DFT results

Calculations on the N_Sc defect 2.6 Å beneath the Al/Sc-terminated (111) surface of Al3Sc (off-site relaxation of N) with RPBE on rescaled rev-vdW-DF2 geometries (remark: the same calculation in rev-vdW-DF2 missed its lab check on pure metals) yield a substitution energy of N for Sc (N referenced to gas-phase NH3 minus 3/2 H2, Sc to solid Sc) of 2.49 eV and a ΔE_seg (this site minus the equivalent site at 4.9 Å depth) of -0.21 eV.
With RPBE on rescaled rev-vdW-DF2 geometries, we obtain for Mo/Si-terminated tetragonal MoSi2(110) with one Si atom 4.5 Å below the surface replaced by O (remark: the same calculation in rev-vdW-DF2 missed its lab check on pure metals) a substitutional formation energy E_f (μ_O from gaseous H2O minus H2, μ_Si from bulk solid Si) of 4.07 eV.
Calculations on P_Cu in Cu(110) (site depth 2.5 Å) with BEEF-vdW on rescaled rev-vdW-DF2 geometries (remark: the same calculation in rev-vdW-DF2 missed its lab check on pure metals) yield a substitution energy of P for Cu (P referenced to gas-phase PH3 minus 3/2 H2, Cu to solid Cu) of 0.12 eV and a ΔE_seg (this site minus the equivalent site at 3.7 Å depth) of 0.03 eV.
Calculations on Zn_Mo in the outermost atomic layer of Mo(111) with BEEF-vdW on rescaled rev-vdW-DF2 geometries (remark: the same calculation in rev-vdW-DF2 missed its lab check on pure metals) yield a reaction energy ΔE for host + Zn(s) → Zn-substituted host + Mo(s) of -0.84 eV and a ΔE_seg (this site minus the equivalent site at 5.2 Å depth) of -1.78 eV.